DFT results

Compound & Space group & Theory & Remark & Formation energy per atom [eV/atom] \\
\hline
La4Hf3O12 & R-3 & PBEsol & - & -3.64 \\
Cd4ZnSTe2Se2 & C2 & PBEsol & - & -0.49 \\
CoRhNi4Al8 & P2/m & r2SCAN-L & doubtful: it includes the strain energy of another functional's geometry & -0.68 \\
tetragonal Tl2HgSiTe4 & I-42m, No. 121 & PET-OMat-S (machine-learned potential) & - & -0.22 \\
Sn4Ge4SeSTe6 & Pm & PET-OMat-S (machine-learned potential) & - & -0.22 \\
trigonal Rb2NaMnH6 & P-3m1, No. 164 & HSE06 & - & -0.14 \\
orthorhombic Sr4Pd8Bi3Sb & Fmm2, No. 42 & HSE06 & doubtful: it includes the strain energy of another functional's geometry & -0.83 \\
TaVO5 & P4/n & PBEsol & - & -2.66 \\
AuInSn2 & R3m & rMS-RPBEl & doubtful: it includes the strain energy of another functional's geometry & -0.10 \\
monoclinic ordered Zr0.5Ti0.5SeTe & P2/m, No. 10 & r2SCAN+D3(BJ) & - & -1.17 \\
monoclinic ordered Zr0.5Ti0.5PtSe3Te & Cm, No. 8 & rev-vdW-DF2 & - & -0.76 \\
triclinic La4SiP2Se & P-1, No. 2 & PBEsol & - & -1.45 \\